{"formula": "Li5HgBi", "sg": "R3m", "case": "wavelength: 555, thickness: 10", "xc": "r²SCAN, for the best-conducting or the mean polarisation", "remark": "above a zero of ε1 at 2.05 eV that is too damped to count", "lowest plasmon excitation energy (polarization-averaged or polarized along the best-conducting direction) [eV]": 11.39}